Computed values

Compound; Symmetry; Case; Functional; Remark; Solute–vacancy binding energy (positive = attractive) [eV]
ruthenium silicide (RuSi); Pm-3m; Zn diffusion by exchange with a vacancy, occupying the Si lattice site, associated with a missing Si atom; optB86b-vdW on r²SCAN geometries; "not checked against measurements; may not be converged with the cell's size"; -0.19
titanium boride (TiB2); P6/mmm; Hf diffusion by exchange with a vacancy, occupying the Ti lattice site, associated with a missing Ti atom; RPBE on r²SCAN geometries; "not checked against measurements; may not be converged with the cell's size"; 0.04
titanium silicide (TiSi); Pnma; Ag diffusion by exchange with a vacancy, on the Ti site, paired with a V_Ti, axes b < c < a; r²SCAN; not checked against measurements; 0.41
rhodium silicide (RhSi); Pnma; Co diffusion by exchange with a vacancy, Rh sublattice, paired with V_Rh, lattice parameters b < a < c; optB86b-vdW on r²SCAN geometries; not checked against measurements; 0.05
TaC; Fm-3m; Cd migration by the vacancy mechanism, on C's site, paired with a vacancy of C; r²SCAN; not checked against measurements; 0.11
titanium tantalum nitride (TiTaN2); I41/amd; Pt diffusion by exchange with a vacancy, alloy with ordered site occupancy, diffusing atom at a N lattice site, forming a pair with a missing N atom; r²SCAN; not checked against measurements; 0.25
niobium carbide (NbC); Fm-3m; Ga diffusion by exchange with a vacancy, occupying the Nb lattice site, associated with a missing Nb atom; r²SCAN; not checked against measurements; 0.01